Simulation summary

Calculations on the transition state of the gas-phase ligand exchange PtH2(CH3)Cp + BH3 → PtH3Cp + BH2CH3 (singlet path) with ωB97X-D3(BJ) yield a B-C distance (forming bond) of 2.41 Å and a Mayer bond order (MBO) of the B–C bond being formed of 0.21.

Calculations on the gas-phase ligand-exchange TS for AlH(CH3)2 + BBr3 → AlH(CH3)Br + BBr2CH3 (singlet path) with ωB97X-D3(BJ) yield a B-C distance (forming bond) of 2.52 Å and a Mayer bond order (MBO) of the B–C bond being formed of 0.22.